F on a 4-fold site with a neighboring Si atom in HfO2 for Δμ(O) = −1 eV by r2SCAN (Freysoldt) (remark: Fermi level 2 eV below the conduction edge) => formation energy 3.06 eV
Na2BaMg(PO4)2 (P-3m1) by r2SCAN meta-GGA => magnetic moment 0.0 μB/atom